| Compound | Space group | Case | Method | Remark | Result |
|---|---|---|---|---|---|
| clean C54-TiSi2(001) with adsorbed HfCl4 | - | non-dissociative adsorption, θ = 0.64 nm⁻² | optB88-vdW | partly dissociated, with a bond stretched by over 18%; the thin slab distorts; the surface is metastable, as it has a lower form | shortest bond length between an Hf atom of the adsorbate and an Si atom of the surface 2.63 Å |
| hydroxylated (101) face of α-cristobalite SiO2 with 4.9 OH nm⁻² present as single silanols | - | band of the Si-O stretch of OH bonded to Si (mixed with the motion of the slab's own bonds; 2 modes per cell) at the reacting site after the step Hf-O-H* + SiCl4 → Hf-O-SiCl3* + HCl (earlier: HfCl4 binds at O-H and loses Cl as HCl, then H2O replaces the grafted group's Cl with OH, releasing HCl (three times)), cell area 1.6 nm² | PBEsol | the product may have lower forms | average length of the bonds undergoing the stretching vibration 1.623 Å |
| polar orthorhombic (Pca21) ZrO2 with N on 1.56% of the anion sites and F on 1.56% of the anion sites | - | fully relaxed Zr32O62NF supercell, single-domain, x_1 along the long axis and x_3 along P, with P referenced to fluorite | r2SCAN | not checked against measurements | elastic stiffness coefficient c44 (Voigt notation) 85 GPa; elastic stiffness coefficient c55 (Voigt notation) 83 GPa; elastic stiffness coefficient c66 (Voigt notation) 119 GPa |
| fluorinated bixbyite In2O3(111) with 3.4 F/nm² | - | reaction In* + 3 F* + C2H6(g) → In vacancy + InF2(C2H5)(g) + HF(g) at a top In atom (originally bonded to 3 O and 3 F), 1.78 nm² surface cell | rev-vdW-DF2//r²SCAN+rVV10 | r2SCAN+rVV10 missed its lab check on which materials etch | net reaction energy per atom removed 5.89 eV |
| bare TiN(100) | - | (2,4-dimethylpentadienyl)(ethylcyclopentadienyl)ruthenium adsorbed on a full inhibitor layer of aniline (bound by aniline → C6H6N* + ½ H2; 4.5 per nm²), 1.78 nm² cell | rev-vdW-DF2//r²SCAN+rVV10 | not checked against measurements; its electronic state is in doubt | ΔE_ads for the molecularly adsorbed state (negative = stable) -0.48 eV |
| the reaction CH3CH(CH3)OH* → CH3CH(CH3)O* + H* on Rh(111) | - | - | RPBE//rev-vdW-DF2 | not checked against measurements | reaction energy with each species adsorbed separately 0.01 eV |
| C dangling bond on a top-layer C_Si antisite back-bonded to three C atoms near the polar-face SiO2/4H-SiC interface (model 4) | - | 0.9 Å into the 4H-SiC from interface 1, the Si face, (0001), of 4H-SiC against SiO2, total charge 0, reaction: among the atoms of C• + NH3, a step that breaks Si-N and forms C-N | HSE06 | one path at one site in one model; a more direct path may be much lower; not checked against measurements | ETS − EIS 0.77 eV |
| In2Bi | No. 194 | at the r2SCAN equilibrium geometry | r2SCAN | without dispersion, so weakly bound layers or chains may lie too far apart | ⟨vF⟩ 10.9 ×10⁵ m/s |
| single Rh atom on freestanding monolayer 1H-MoS2 with an O_S substitutional defect in the upper face | - | at the energy maximum along the penetration reaction coordinate | r²SCAN+rVV10 | - | height above the mid-plane of the sheet 0.94 Å; QTAIM charge of Rh 0.09 e; Hirshfeld-partitioned spin magnetization on Rh 0.01 μ_B; net spin moment 1 μ_B; minimum Rh–S separation 2.24 Å; minimum Rh–Mo separation 2.44 Å |
| AlN(0001), with NH2 on three in four of the top Al atoms and NH3 on the rest, carrying the product of N-H* + MoO2Cl2 → N-MoO2Cl* + HCl | - | reaction MoO2Cl* + H2 → MoHOCl(OH)*, 1.00 nm² cell, gas at 10 Pa | transition-state theory on ωB97M-V//r²SCAN+rVV10 | not checked against measurements; the polar slab has an unscreened field; the precursor's own reaction is doubtful; the reference surface relaxed to a lower form; with estimated vibrations | log10 of the first-order rate constant for reaction of the adsorbed species, in s⁻¹, at 250 °C -7.2 |
| clean W(110) | - | ordered monolayer of the phosphonic acid C10H6F17O3P (R-PO(OH)2 → RPO3* + H2, R = 1H,1H,2H,2H-perfluorodecyl) | optB88-vdW on rev-vdW-DF2 geometries | not checked against measurements; a small difference, which magnifies errors | reaction energy per additional molecule as coverage goes from 2.36 to 2.83 nm⁻² (negative if favourable) -4.8 eV; reaction energy per additional molecule as coverage goes from 2.83 to 3.54 nm⁻² (negative if favourable) -4.8 eV |
| a-Si3N4 with 4.3 NH2/nm² and 4.3 NH/nm² | - | reaction Mo(CO)6 → Mo(CO)5* + CO, 1.16 nm² supercell | r²SCAN+rVV10 | not checked against measurements; its edge-sharing tetrahedra may be unusually reactive; one patch of a glass that a learned potential made; the slab has a lower form | adsorbed-product state energy with respect to the isolated reactants -0.36 eV; reaction energy from the separated reactants to the separated products -0.04 eV; desorption energy of the gaseous by-product 0.32 eV |